Computed values

Q: What does EAM (force field) give for monoclinic TaPt7 (C2/m)?
A: The lowest zone-centre optic mode frequency (negative when imaginary) is 53.38 1/cm.

Q: What does PET-OMat-S (machine-learned potential) give for U2N3 (P-3m1)?
A: The lowest zone-centre optic mode frequency (negative when imaginary) is 102.8 1/cm.

Task: estimate the PET-MAD-S 1.6 (machine-learned potential) result for hexagonal Mo4GaSiC2 (P-6m2).
Answer: lowest zone-centre optic mode frequency (negative when imaginary) 72.98 1/cm

Task: estimate the MACE-MPA-0 (machine-learned potential) result for orthorhombic ordered Sc0.2Al0.8N (Immm).
Answer: lowest zone-centre optic mode frequency (negative when imaginary) 161.8 1/cm

Q: What does HSE12s give for a two-dimensional structure of anhydrous magnesium chloride (in-plane strain: -0.5%, biaxial)?
A: The lowest zone-centre optic mode frequency (negative when imaginary) is 158.1 1/cm.

Q: What does DFT (PBEsol) give for CdGaAsSe (R3m)?
A: The lowest zone-centre optic mode frequency (negative when imaginary) is 43.13 1/cm.

Task: estimate the DFT (PBEsol) result for TiPt4Cu (F-43m).
Answer: lowest zone-centre optic mode frequency (negative when imaginary) -77.14 1/cm

Q: What does PET-OMat-S+D3(BJ) (machine-learned potential) give for monoclinic CsKLaBiS4 (P2/m)?
A: The lowest zone-centre optic mode frequency (negative when imaginary) is 35.38 1/cm.

Q: What does DFT (PBEsol) give for tetragonal Ru2CoPt4Al (P4/mmm) (remark: not the ground state)?
A: The lowest zone-centre optic mode frequency (negative when imaginary) is 78.66 1/cm.

Q: What does MACE-MPA-0 (machine-learned potential) give for Mg2Al2O5 (P63/mmc)?
A: The lowest zone-centre optic mode frequency (negative when imaginary) is 55.93 1/cm.

Q: What does PET-OMat-S (machine-learned potential) give for trigonal ordered Sr0.25Ca0.75Ag (P3m1)?
A: The lowest zone-centre optic mode frequency (negative when imaginary) is 28.59 1/cm.

Task: estimate the DFT (PBEsol) result for tetragonal CoPd3Ni4 (I4/mmm).
Answer: lowest zone-centre optic mode frequency (negative when imaginary) 116.5 1/cm